DFT results

HSE run on CaIrRh [Imma], on the lattice of SrIrRh finished: DOS near EF (about ±0.2 eV) = 0.556 states/eV per atom